At the hybrid DFT (HSE06) level, interstitial W (W_i) in elemental silicon (Si) (charge-state-specific ground-state geometry) shows a change in formation energy at a hydrostatic volume change of -1.5% (charge 0) of 24 meV, a change in formation energy at a hydrostatic volume change of +1.5% (charge 0) of -20 meV, a change in formation energy at -2% biaxial strain in the (001) plane in the most favourable orientation (charge 0) of 46 meV, a change in formation energy at +2% biaxial strain in the (001) plane in the most favourable orientation (charge 0) of -28 meV, a change in formation energy at -1% strain under uniaxial stress along [110] in the most favourable orientation (charge 0) of 7 meV and a change in formation energy at +1% strain under uniaxial stress along [110] in the most favourable orientation (charge 0) of -11 meV. At the hybrid DFT (HSE06) level, C at the O position (CO) in monoclinic hafnium(IV) oxide (charge-state-specific ground-state geometry) (remark: not checked against measurements) shows a change in formation energy at a hydrostatic volume change of -1.5% (charge -2, Fermi level at the valence band top) of 180 meV, a change in formation energy at a hydrostatic volume change of +1.5% (charge -2, Fermi level at the valence band top) of -136 meV, a change in formation energy at -2% biaxial strain in the (001) plane (charge -2, Fermi level at the valence band top) of 387 meV, a change in formation energy at +2% biaxial strain in the (001) plane (charge -2, Fermi level at the valence band top) of -280 meV, a change in formation energy at -1% strain under uniaxial stress along [100] (charge -2, Fermi level at the valence band top) of 133 meV and a change in formation energy at +1% strain under uniaxial stress along [100] (charge -2, Fermi level at the valence band top) of -126 meV. At the hybrid DFT (HSE06) level, Ta at the Si position (TaSi) in zinc-blende carborundum (charge-state-specific ground-state geometry) (remark: not checked against measurements) shows a change in formation energy at a hydrostatic volume change of -1.5% (charge +1, Fermi level at the valence band top) of 163 meV, a change in formation energy at a hydrostatic volume change of +1.5% (charge +1, Fermi level at the valence band top) of -157 meV, a change in formation energy at -2% biaxial strain in the (001) plane (charge +1, Fermi level at the valence band top) of 358 meV, a change in formation energy at +2% biaxial strain in the (001) plane (charge +1, Fermi level at the valence band top) of -141 meV, a change in formation energy at -1% strain under uniaxial stress along [110] (charge +1, Fermi level at the valence band top) of 141 meV and a change in formation energy at +1% strain under uniaxial stress along [110] (charge +1, Fermi level at the valence band top) of -38 meV. According to hybrid DFT (HSE06), Sb at the N position (SbN) in gallium mononitride (GaN) (charge-state-specific ground-state geometry) (remark: not checked against measurements) has a change in formation energy at a hydrostatic volume change of -1.5% (charge 0) of 457 meV, a change in formation energy at a hydrostatic volume change of +1.5% (charge 0) of -445 meV, a change in formation energy at -2% biaxial strain in the (001) plane (charge 0) of 906 meV, a change in formation energy at +2% biaxial strain in the (001) plane (charge 0) of -877 meV, a change in formation energy at -1% strain under uniaxial stress along [100] in the most favourable orientation (charge 0) of 150 meV and a change in formation energy at +1% strain under uniaxial stress along [100] in the most favourable orientation (charge 0) of -153 meV. At the hybrid DFT (HSE06) level, an Al-on-N antisite (AlN) in aluminium nitride (AlN) (charge-state-specific ground-state geometry) (remark: not checked against measurements) shows a change in formation energy at a hydrostatic volume change of -1.5% (charge 0) of 401 meV, a change in formation energy at a hydrostatic volume change of +1.5% (charge 0) of -396 meV, a change in formation energy at -2% biaxial strain in the (001) plane (charge 0) of 542 meV, a change in formation energy at -1% strain under uniaxial stress along [100] in the most favourable orientation (charge 0) of 99 meV and a change in formation energy at +1% strain under uniaxial stress along [100] in the most favourable orientation (charge 0) of -114 meV.